PBEsol predicts that WMo4C5 (Amm2) has a unit-cell edge length a of 2.810 Å, a unit-cell parameter b of 14.47 Å, a lattice parameter c of 5.009 Å, a crystal density of 10.23 g/cm^3, an avg. NN distance rNN of 2.180 Å and a smallest interatomic separation of 2.179 Å.

r2SCAN gives ScInSi2O7 (C2) a unit-cell edge length a of 6.591 Å, a unit-cell parameter b of 8.567 Å and a lattice parameter c of 4.700 Å.